DFT results

Calculations on a substitutional Hf impurity at the Sc site (HfSc) in tetragonal CMgScY$_2$ in P4/mmm, no. 123 (1 in every 6 substituted) with r²SCAN yield a lattice parameter a of 5.044 Å, a cell length c of 4.515 Å, an average distance from the dopant site to its 2 nearest neighbors of 2.204 Å and a relative variation of the volume per atom of -0.272 %.

Calculations on monoclinic Mg$_2$N$_2$Zn in C2/m, no. 12 with r2SCAN+D3(BJ)-ATM yield a calculated lowest direct band-gap energy E$_{dir}$ of 1.082 eV.

Calculations on Sn substituting for P (site 4 of 5) in In4Al2NP5 in Pm (1 in 10) with HISS yield a calculated HOMO-LUMO energy gap ΔE$_{HL}$ of 0.000 eV.

With r²SCAN, we obtain for Cr substituting for Mo in MoCuAl4 in P4/mmm (1 in 4) (remark: doubtful) a net μ$_{spin}$ per cell of 1.562 μB.